Task: estimate the rev-vdW-DF2 result for the SiHCl3 adsorption complex on clean Ru(0001) (adsorbed without dissociation, 0.99/nm²) (remark: at best metastable, as a reacted form is lower in r2SCAN+rVV10).
Answer: shortest adsorbate–surface Cl–Ru distance 2.68 Å

Q: What does ωB97M-V//ωB97X-D3(BJ) give for gaseous PO(OMe) (name: methoxooxophosphorus)?
A: The O 2p character of the vertically ionized orbital is 60 %, the P 3s character of the vertically ionized orbital is 18 %, the P 3p character of the vertically ionized orbital is 13 %, the proportion of the orbital vacated on vertical ionisation lying outside the occupied shells of the free atoms is 4 % and the hole-orbital RMS radius (vertical ionisation) is 1.5 Å.

Q: What does B2GP-PLYP-D3(BJ)//ωB97X-D3(BJ) give for the gas-phase dissociation ZnEt(iPr) → Zn(iPr) + C2H5 (remark: not checked against measurements)?
A: The 0 K bond dissociation energy is 2.66 eV.

Q: What does r²SCAN give for an interstitial O2 molecule in amorphous InGaZnO4 (cooled at 270 K/ps) (charge -2, as a peroxide ion, with O bonded to Zn at 2.06 Å, In at 2.17 Å, Zn at 2.45 Å, and O bonded to Zn at 1.99 Å, Ga at 2.06 Å) (remark: a learned potential made the glass)?
A: The O–O bond length is 1.514 Å, the wavenumber of the highest harmonic normal mode of the defect in a frozen host is 822 1/cm and the ⟨q_Bader⟩ of those O atoms is -0.71 e.

Task: estimate the HSE result for interstitial B in 2H-MoSe2 (P63/mmc).
Answer: B–Mo nearest-neighbour bond length for charge +1 1.98 Å and B–Mo nearest-neighbour bond length for charge -1 2.12 Å

Q: What does DD-r2SCAN give for a pair made of an arsenic-for-nitrogen substitution and a vacant gallium site in GaN (gallium nitride) (total spin moment of 0 μB in the -1 charge state and 1 μB in the -2 charge state) (remark: the same atoms are lower as another defect; one charge is never the lowest (negative U))?
A: The (-1/-2) double acceptor level above the valence band is 2.55 eV and the (-1/-2) double acceptor level below the conduction band is 1.14 eV.

Task: estimate the rev-vdW-DF2 result for an adlayer of tmeda on Co/Si-terminated CoSi2(110) (1.62 nm² cell, tmeda: tetramethylethylenediamine) (remark: not checked against measurements).
Answer: adsorption energy per adsorbate averaged over the adlayer, 0.6 per square nanometre, negative if bound -1.50 eV, adsorption energy per adsorbate averaged over the adlayer, 1.2 per square nanometre, negative if bound -1.36 eV, adsorption energy per adsorbate averaged over the adlayer, 1.9 per square nanometre, negative if bound -1.14 eV and adsorption energy per adsorbate averaged over the adlayer, 2.5 per square nanometre, negative if bound -1.03 eV

Q: What does DD-PBE0 + transition-state theory with r2SCAN prefactors give for interstitial hydrogen in amorphous indium gallium zinc oxide (In:Ga:Zn = 1:2:1) (sample #5, 171 atoms) (remark: a learned potential made the glass; the activation energy is too high, to judge by measurements; the highest saddle's energy is only estimated)?
A: The log10 D (cm²/s) at 100 °C, E_F at the CBM, with trapping in charge state -1 is -27.0, the log10 D (cm²/s) at 200 °C, E_F at the CBM, with trapping in charge state -1 is -21.4, the log10 D (cm²/s) at 300 °C, E_F at the CBM, with trapping in charge state -1 is -17.8 and the log10 D (cm²/s) at 400 °C, E_F at the CBM, with trapping in charge state -1 is -15.2.

Task: estimate the transition-state theory on optB88-vdW//r2SCAN+rVV10 result for (dimethylamino)dimethyl(octyl)silane adsorbed on amorphous SiO2 surface with an OH density of 4.1 nm⁻² (in-plane cell area 2.90 nm²) (remark: not checked against measurements; crowded by its periodic images; one patch of a glass that a learned potential made; the slab has a lower form).
Answer: Arrhenius desorption activation energy of the intact molecule at 250 °C 1.60 eV, common logarithm of k_des in s⁻¹ for the molecularly adsorbed species leaving intact at 150 °C 1.0, common logarithm of k_des in s⁻¹ for the molecularly adsorbed species leaving intact at 250 °C 4.6, common logarithm of k_des in s⁻¹ for the molecularly adsorbed species leaving intact at 350 °C 7.1 and common logarithm of k_des in s⁻¹ for the molecularly adsorbed species leaving intact at 450 °C 8.9

Q: What does RPBE on r2SCAN geometries give for Ag_i diffusion in Ti2N (dititanium nitride) (P42/mnm) (remark: not checked against measurements)?
A: The E_m along [001] is 0.42 eV, the 3D migration barrier is 2.17 eV and the dissolution energy of Ag at the rate-limiting saddle point (reference: bulk silver) is 5.80 eV.

Q: What does PBEsol ΔSCF on r2SCAN geometries give for a pair made of hydrogen at an interstitial site and nitrogen at an interstitial site in Si (silicon) (charge 0, atom: Si with 4 Si at 2.32 to 2.37 Å, 3.1 Å from the defect) (remark: such values missed their lab check; one k-point can split like atoms by about 0.3 eV; the frozen core may make Si's shifts 10 to 20% too large)?
A: The Si 2p XPS chemical shift relative to the defect-free host is -0.20 eV.

Q: What does PBE0-D3(BJ) give for gaseous W(NtBu)2(OtBu)2?
A: The permanent electric dipole moment is 0.86 D, the HOMO energy level is -6.20 eV, the theoretical H-L gap is 5.92 eV, the ZPVE is 1325.6 kJ/mol, the standard absolute molar entropy, 298 K is 757 J/(mol K) and the harmonic wavenumber of the strongest infrared band is 1010 1/cm.